According to RPBE on r2SCAN geometries, Pt migration by the vacancy mechanism in Ru2Al3 (I4/mmm) (on Ru's site, paired with a vacancy of Ru, rich limits set by the pure elements or spontaneous vacancies, ignoring other compounds) (remark: the same calculation in r2SCAN missed its lab check; an upper bound; diffusion in real samples may be far faster) has an activation energy of diffusion with equilibrium vacancies (Ru-rich) of 5.28 eV and an activation energy of diffusion with equilibrium vacancies (Al-rich) of 3.60 eV.
At the r2SCAN+rVV10 on rescaled rev-vdW-DF2 geometries level, Al-terminated NiAl(100) with subsurface interstitial O (1.5 O atoms/nm², most stable site 2.15 to 4.3 Å deep) (remark: the same calculation in rev-vdW-DF2 missed its lab check on pure metals) shows an energy relative to O on the surface of 3.43 eV.
According to CCSD(T)//ωB97X-D3(BJ), the bimolecular gas-phase exchange SnH₂(CH₃)₂ + SiH₄ → SnH₃(CH₃) + SiH₃CH₃ (remark: not checked against measurements) has a reaction enthalpy at 298 K of -11.4 kJ/mol.
According to DD-r2SCAN, interstitial Fe in α-Al2O3 (R-3c) (net spin 3 μB at charge +1 and 2 μB at charge 0) (remark: such values missed their lab check) has a vertical emission energy if radiative (electron capture at charge +1) of 0.60 eV, a vertical photoionization energy (electron release from charge 0) of 3.21 eV, a vertical emission energy if radiative (hole capture at charge 0) of 6.94 eV and a vertical photoionization energy (hole release from charge +1) of 9.55 eV.
According to r²SCAN, a Ga atom (bonded to 4 O; 3.50 Å from the defect) at an O vacancy with one H 2.1 Å away (charge -1; as H on metal; the missing O was bonded to 1 In and 2 Ga; the metals nearest to the vacant site are Ga at 1.6 Å, Ga at 1.6 Å, In at 2.3 Å, Ga at 3.5 Å and Ga at 3.8 Å) in amorphous In-Ga-Zn-O (In:Ga:Zn = 2:3:1) (remark: such values missed their lab check; a learned potential made the glass; metals trap two of the electrons, and in HSE06 such forms are almost never as stable as charge +1) has a quadrupole coupling C_Q of ⁷¹Ga of 10.2 MHz and a field-gradient asymmetry η of 0.48.
At the HISS level, interstitial C near the interface of nitrided SiO2 on the polar faces of 4H-SiC (5.6 Å into the amorphous SiO2 from interface 2, the C face, (000-1), of 4H-SiC against nitrided SiO2, bonded to 2 O + 1 Si at charge +2, bonded to 1 O + 2 Si at charge -2) (remark: one site in one model; includes a wider rearrangement of the stack; not converged with the cell's size; the same calculation in HSE06 missed its lab check) shows a transition level above valence band of 4H-SiC (+2/0) of 1.35 eV.
According to B3LYP-D4/C-PCM, the first transition state in the aqueous cleavage of the Si-O bond of Si(OH)3-OAs(OH)2 (a cluster model of arsenic-doped oxide) by HF with H3PO4 (3 further explicit waters, etchant at 1 mol/L, its parts already together, associative path; at this point: Si-F forms and H transfer) has a Si-O distance (bond to the leaving group) of 1.638 Å, a magnitude of the imaginary frequency of 188 cm-1, a Si-F distance (forming bond) of 2.178 Å and an angle between the forming bond and the bond to the leaving group of 81 degrees.
At the r2SCAN on r2SCAN+rVV10 geometries level, a surface Hf atom (bonded to 6 O, and to Cl of the adsorbate; 1.2 Å below the adsorbate-free surface's top heavy atom) beside the adsorbed product of the step O-H* + Si2Cl6 → O-Si(SiCl3)Cl2* + HCl (SiCl3 = trichlorosilyl) on hydroxylated monoclinic HfO2(001), with 7.6 bridging OH per nm² (coverage 0.95 per nm²) (remark: the product may have lower forms) shows a Bader charge of Hf (ground state) of 2.62 e and a Bader charge of Hf (with the core hole, counting its charge) of 2.74 e.
According to transition-state theory on RPBE//r2SCAN+rVV10, the etch step (*N)3Si(NH2) + HF(g) + NH3(g) → (*N)2SiF(NH2) + *NH + NH3(g) (HF breaking the Si-N back bond, with NH3 as the proton's relay) on amorphous Si₃N₄ slab bearing 4.3 NH₂ and 4.3 NH per square nanometer of surface (at the Si that starts bonded to N at 1.72, N at 1.75, N at 1.77 and N at 1.77 Å, whose 1.77 Å bond breaks, 1.16 nm² cell) (remark: r2SCAN+rVV10 missed its lab check on barriers; a higher saddle may lie on the way; its edge-sharing tetrahedra may be unusually reactive; one patch of a glass that a learned potential made; one site of one small amorphous model; the barrier may be largely the molecule's release from another site; the surface is metastable, as it has a lower form) has a log10 of the rate constant of crossing the barrier in s⁻¹ (from the adsorbed state, 25 °C) of -22.6, a log10 of the rate constant of crossing the barrier in s⁻¹ (from the adsorbed state, 250 °C) of -7.3 and a log10 of the rate constant of crossing the barrier in s⁻¹ (from the adsorbed state, 600 °C) of 0.8.
According to r²SCAN, an O atom (bonded to 2 Ga and 1 Zn; 2.38 Å from the defect) at interstitial H (charge -1; as H on metal; nearest metals Ga at 1.6 Å, Zn at 2.1 Å, Ga at 2.3 Å, Ga at 2.9 Å and Ga at 3.1 Å) in non-crystalline Ga-Zn oxide of metal composition Ga:Zn = 2:1 (remark: such values missed their lab check; a learned potential made the glass; usually not the lowest form at this charge; includes a lasting rearrangement of the glass) has a quadrupole coupling C_Q of ¹⁷O of 3.42 MHz and a field-gradient asymmetry η of 0.41.
At the HSE06 level, a vacant Ge site near the boundary between SiO₂ and a Ge(001) substrate (3.4 Å into the Ge from interface 1, at a site bonded to 4 Ge) (remark: one site in one model; one charge is only metastable; a nearby site is lower; a lower state of another sort isn't counted; not converged with the cell's size; this method missed its lab check) shows a transition level above valence band of amorphous SiO2 (0/-1) of 3.33 eV and a transition level below conduction band of amorphous SiO2 (0/-1) of 4.15 eV.
At the r²SCAN level, Pd impurity in Ni₂Al₃ (P3̄m1, No. 164) (rich limits set by the pure elements or spontaneous vacancies, ignoring other compounds) (remark: this method missed its lab check; this route is in doubt) shows an equilibrium activation energy of diffusion by Ni vacancies, from its most stable site (Ni-rich) of 4.69 eV, an equilibrium activation energy of diffusion by Al vacancies, from its most stable site (Ni-rich) of 3.19 eV, an equilibrium activation energy of diffusion by Ni vacancies, from its most stable site (Al-rich) of 3.10 eV and an equilibrium activation energy of diffusion by Al vacancies, from its most stable site (Al-rich) of 6.92 eV.
According to HSE06 on r2SCAN+rVV10 geometries, cubic zinc-blende Zn₀.₆₇Mg₀.₃₃O with Sc substituted on 8.33% of the cation sites and 4.17% of the cation sites left vacant for charge compensation (stress-free, one quasi-random Zn26Mg16Sc4O48 cell) (remark: not checked against measurements) has a highest filled level relative to the wurtzite phase's (aligned at the anions) of 0.15 eV and a lowest empty level relative to the wurtzite phase's (aligned at the anions) of -0.12 eV.
At the PW6B95-D3(BJ)//ωB97X-D3(BJ) level, the gas-phase abstraction Cu(P(CH3)3)Cp + H → Cu(P(CH2)(CH3)2)Cp + H2 (remark: the same calculation in ωB97M-V missed its lab check on transition metals' reaction enthalpies) shows a reaction enthalpy at 298 K of -17.5 kJ/mol.
According to HSE06, a sulfur substitutional on oxygen neighboring an oxygen vacancy (S_O–V_O) in β-Ga₂O₃ (C2/m, No. 12) (charge +1, spin 1/2, on the O site with 3 Ga at a mean 1.91 Å and the O site with 3 Ga at a mean 1.91 Å, about C1 symmetry, nucleus: Ga with 5 O at 1.90 to 2.02 Å, 3.54 Å from the atom with the most spin) (remark: this charge is never the stable one) has a quadrupole coupling eQVzz/h of ⁶⁹Ga of 27.8 MHz, a field-gradient asymmetry η of 0.10, a net spin on the atom (in its Voronoi cell) of 0.058 electrons, a net s spin on the atom (in its PAW sphere) of 0.005 electrons, a net p spin on the atom (in its PAW sphere) of 0.007 electrons and a net d spin on the atom (in its PAW sphere) of 0.004 electrons.
At the r²SCAN level, Hf at the Cu/SiO₂ coincidence phase boundary, (111) plane of Cu against the O-terminated (0001) plane of α-quartz SiO₂ (one solute atom per 0.66 nm², matched at 4:1 surface cells, rotated by 0°, SiO2 strained by 2.8% and 2.8%) (remark: not checked against measurements; an idealized interface, with no sites tried inside the SiO2; may depend strongly on the coverage; the conductor would break within itself first; the bare oxygen-rich face may have a lower form) shows a free-surface segregation energy from a substitutional site in bulk Cu (negative if bound) (solute on the Cu fracture surface) of -0.59 eV.
According to rev-vdW-DF2, an ordered monolayer of the sulfonic acid C18H38O3S (R-SO3H → RSO3* + H*, R = octadecyl, H* on a surface anion) on unfunctionalized MgO(100) (4.55 molecules per nm², 2 per cell) (remark: this kind of calculation missed its lab check) has a monolayer thickness (from the uncoated surface's top atom to the molecules', not counting H) of 21.0 Å.
At the rev-vdW-DF2 level, IrO(acac) on Ir(100) (acac: acetylacetonate) shows a shortest bond from adsorbate Ir to surface Ir of 2.54 Å, a shortest bond from adsorbate C to surface Ir of 2.17 Å, a shortest bond from adsorbate O to surface Ir of 1.97 Å, a longest C-C bond length within the adsorbate of 1.52 Å, a longest Ir-O bond length within the adsorbate of 2.11 Å and a longest C-O bond length within the adsorbate of 1.41 Å.
At the HSE06 ΔSCF on r2SCAN geometries level, a strontium substitutional on zirconium neighboring an oxygen vacancy (Sr_Zr–V_O) in monoclinic ZrO₂ (charge 0, on the O site with 3 Zr at 2.05 to 2.16 Å, atom: O with 2 Zr at 1.96 to 2.07 Å and 1 Sr at 2.28 Å, 2.3 Å from the defect) (remark: such values missed their lab check) shows a core-level O 1s binding-energy shift (relative to the same site in the perfect crystal) of -0.62 eV and a core-level O 1s binding-energy shift (relative to the mean over O's sites in the perfect crystal) of -0.87 eV.
At the PBEsol level, Pt randomly substituted for W in W (Im3̄m, No. 229) (12.0 per 100 lattice sites) shows a typical distance from Pt to the nearest Pt of 3.10 Å, a typical distance from Pt to the nearest W of 2.69 Å and a typical distance from W to the nearest W of 2.67 Å.
At the r2SCAN+rVV10 level, polar orthorhombic (Pca21) Hf₀.₅Zr₀.₅O₂ with Zn on 3.12% of the cation sites and W on 3.12% of the cation sites (stress-free, one quasi-random Hf15Zr15ZnWO64 cell, single domain, axis 1 the long one and 3 along the polarization as counted from fluorite) (remark: not checked against measurements) shows a piezoelectric constant d33 of -2.4 pm/V, a piezoelectric constant d31 of -4.4 pm/V, a piezoelectric constant d32 of -2.2 pm/V, a piezoelectric constant d15 of -3.5 pm/V, a piezoelectric constant d24 of 7.3 pm/V and a piezoelectric constant d33,f of a clamped film (along c) of -4.34 pm/V.
At the r²SCAN level, a Ga atom (bonded to 4 O; 2.37 Å from the defect) at interstitial H (charge -1; as a hydroxyl; nearest metals Ga at 2.4 Å, Ga at 2.5 Å, Ga at 2.6 Å, Ga at 3.0 Å and In at 3.1 Å) in amorphous In-Ga-Zn oxide (In:Ga:Zn = 1:4:1) (remark: such values missed their lab check; a learned potential made the glass; metals trap two of the electrons, and in HSE06 such forms are almost never as stable as charge +1) shows a quadrupole coupling C_Q of ⁷¹Ga of 8.9 MHz and a field-gradient asymmetry η of 0.14.
At the PBEsol level, W randomly substituted for Al in CuAl₂ (I4/mcm, No. 140) (6.2 per 100 lattice sites, or 9% of the Al sites) shows a root-mean-square displacement of the atoms from their lattice sites of 0.15 Å and a largest principal strain against the perfect crystal at equal volume (in any cell, uncertain by up to 2 points) of 1.3 %.
At the PBE0-D3(BJ)/SMD//B3LYP-D4 with no outer waters level, the aqueous conversion of [Co(C2H6NO)(H2O)4]²⁺ (octahedral, singlet, ligand bound by 1 alcohol O and 1 amine N) to [Co(C2H7NO)(OH)(H2O)3]²⁺ (octahedral, quintet, ligand bound by 1 alcohol OH and 1 amine N, protonated at coordinated alcohol O) (balanced by liquid water; ligand, in any protonation state: ethanolamine) (remark: not checked against measurements) shows a standard Gibbs energy change at 25 °C of 2.9 kJ/mol.